First-principles data

| Formula | Symmetry | Method | Result |
|---|---|---|---|
| MnPd2Au5 | Pbam | r2SCAN meta-GGA | Mn-projected spin moment magnitude from a calculation with spin-orbit coupling 4.32 Bohr magnetons |
| RaGd2F8 | C2/m | r2SCAN meta-GGA | Gd-projected spin moment magnitude from a calculation with spin-orbit coupling 6.84 Bohr magnetons; total spin moment (SOC included) 13.94 μB per formula unit |
| Rb2Sc2US6 | C2/m | r²SCAN+rVV10 | U-projected spin moment magnitude from a calculation with spin-orbit coupling 1.75 Bohr magnetons |
| CoRh2Pt9 | P4/mmm | r2SCAN meta-GGA | Co-projected spin moment magnitude from a calculation with spin-orbit coupling 2.31 Bohr magnetons; Rh-projected spin moment magnitude from a calculation with spin-orbit coupling 0.09 Bohr magnetons |
| TlAgTcCl6 | P-31c | r²SCAN+rVV10 | Tc-projected spin moment magnitude from a calculation with spin-orbit coupling 2.02 Bohr magnetons |
| U2VS6 | P21/c | r2SCAN meta-GGA | U-projected spin moment magnitude from a calculation with spin-orbit coupling 1.61 Bohr magnetons; V-projected spin moment magnitude from a calculation with spin-orbit coupling 1.39 Bohr magnetons; total spin moment (SOC included) 4.76 μB per formula unit |
| FeCoRhIr | Pmmm | r2SCAN meta-GGA | Fe-projected spin moment magnitude from a calculation with spin-orbit coupling 3.27 Bohr magnetons; Co-projected spin moment magnitude from a calculation with spin-orbit coupling 2.14 Bohr magnetons |
| Hf2Cr2Si2C | C2/m | r2SCAN meta-GGA | Cr-projected spin moment magnitude from a calculation with spin-orbit coupling 1.10 Bohr magnetons |